With r2SCAN+U, we obtain for SrCaFe(PO4)2 (P-1) a C44 of 42.7 GPa, a C55 of 41.6 GPa, a C66 of 28.8 GPa, a C14 of 8.0 GPa, a C15 of 13.5 GPa and a C16 of 6.1 GPa.
With r2SCAN+rVV10, we obtain for monoclinic Rb₂ZnBiH (P2₁/m, No. 11) an energy above the convex hull of 27 meV atom⁻¹, an atomization energy per atom of 2.01 eV/atom, a density ρ of 4.55 g/cm³ and a ΔE_f with SOC of -0.352 eV/atom.
With r2SCAN, we obtain for monoclinic Zr₈Co₂C (C2/m, No. 12) a Zr 4d PDOS per atom integrated over occupied states of 3.1, a zirconium 4d band centre (filled states only, Fermi level at zero) of -1.68 eV, a Co 3d PDOS per atom integrated over occupied states of 7.9, a cobalt 3d band centre (filled states only, Fermi level at zero) of -2.01 eV, a C 2p PDOS per atom integrated over occupied states of 3.3 and a carbon 2p band centre (filled states only, Fermi level at zero) of -3.05 eV.
With r2SCAN, we obtain for orthorhombic Y₂Cu₃Ga (Fmmm, No. 69) a DOS at the Fermi level of 0.62 per eV per atom.
With r2SCAN, we obtain for hexagonal CePt₂B (P6₂22, No. 180) a Ce 5d PDOS per atom integrated over occupied states of 2.1, a cerium 5d band centre (filled states only, Fermi level at zero) of -3.42 eV, a Ce 4f PDOS per atom integrated over occupied states of 1.2, a cerium 4f band centre (filled states only, Fermi level at zero) of -0.58 eV, a Pt 5d PDOS per atom integrated over occupied states of 8.8 and a platinum 5d band centre (filled states only, Fermi level at zero) of -3.97 eV.
Calculations on PdCu6Ga (P-6m2) with r2SCAN yield an absorption cross section per unit volume of a small sphere in water from 400 to 700 nm of 19 μm²/μm³ and an absorption cross section per unit volume of a small sphere in water from 700 to 1350 nm of 3.4 μm²/μm³.
Calculations on cubic CeV₂Al₂₀ (Fd3̄m, No. 227) with r2SCAN (remark: metallic, and in good metals electrons carry most of the heat) yield a ratio of bulk modulus to shear modulus of 1.41, a v_l of 7.57 km/s, a sound velocity v_T (shear mode) of 4.57 km/s, a Debye sound velocity v_D of 5.06 km/s, a Debye temperature (Θ_D) of 594 K and an amorphous limit of the lattice thermal conductivity of 1.4 W/(m·K).
With r2SCAN+rVV10, we obtain for triclinic C₉H₇I₂Mo (P1̄, No. 2) a theoretical smallest direct gap including spin–orbit coupling (SOC) of 1.28 eV.
With r2SCAN, we obtain for hexagonal BaYZn₂Ge₂ (P6₃/mmc, No. 194) a zz component of the Ba electric-field-gradient tensor in its principal axis system of -6.81 ×10²¹ V/m², an electric field gradient asymmetry η at the barium nucleus of 0.00, a modulus of the barium nuclear quadrupole coupling e²Qq/h of 38.8 MHz, a highest nuclear quadrupole resonance frequency of barium of 19.4 MHz, a zz component of the Y electric-field-gradient tensor in its principal axis system of 1.03 ×10²¹ V/m² and an electric field gradient asymmetry η at the yttrium nucleus of 0.00.
With r2SCAN, we obtain for orthorhombic ZnPt₂RhO₆ (Cmmm, No. 65) a mean Zn Bader volume of 9.6 Å^3, a mean Pt Bader volume of 12.9 Å^3, a mean Rh Bader volume of 15.3 Å^3 and a mean O Bader volume of 10.1 Å^3.
Calculations on orthorhombic Y₂FeNpO₈ (Cmmm, No. 65) with r2SCAN+U yield a net magnetization of 0.0 Bohr magnetons per atom.
Calculations on Ca3In2Bi4 (Pnnm) with r2SCAN+rVV10 yield a DOS at the Fermi level of 0.028 per eV per atom.